| Crystal | Space group | Case | Theory | Remark | Result |
|---|---|---|---|---|---|
| Mg4AgGa5 | P4/mmm | - | r2SCAN+SOC | doubtful: it includes the strain energy of another functional's geometry | ΔEf -0.1 eV atom⁻¹ |
| In3Ga5Sb8 | P-4m2 | neutral vacant indium site (site 1 of 2), 32-atom host supercell, chemical potentials taken from the elemental phases | r2SCAN+D3(BJ)-ATM | doubtful | formation energy 2.0 eV |
| La3ScI4Br4 | Cm | - | r2SCAN+D3(BJ)-ATM | - | N(E) within ~0.4 eV of EF 0.685 states/eV per atom; ΔE_mix vs. P21/m ScIBr and P21/m LaIBr 7.697 meV/atom |
| Hf5Ga2C3 | C2/m | neutral vacant gallium site, 30-atom supercell | TM | - | N(E) within ~0.4 eV of EF 0.345 states/eV per atom |